DFT results

r2SCAN predicts that CdAsP in I212121 has a frequency of the strongest IR mode of 278 cm^-1, an integrated molar absorption coefficient of the strongest IR band of 84.1 km/mol, a total infrared absorption intensity of 418 km/mol and an ω_LO,max of 365 cm^-1.

r2SCAN and r2SCAN+rVV10 predicts that CaAgSb in P63mc (remark: signs depend on the cell's orientation) has a linear electro-optic coefficient r13 of -5.06 pm/V, a linear electro-optic coefficient r51 of -2.26 pm/V and a linear electro-optic coefficient r33 of 1.21 pm/V.

r2SCAN with spin–orbit coupling gives HgAs2O6 in P-31m an intrinsic S_aa(900 K) of -536 uV/K and an intrinsic Seebeck coefficient along the c axis at 900 K of -354 uV/K.

r2SCAN+rVV10 gives CrMo2Se2S4 in R3m (at 300 K) a phonon frequency at which cumulative κ_lat reaches 50% of the total of 91 cm^-1 and a phonon frequency at which cumulative κ_lat reaches 90% of the total of 167 cm^-1.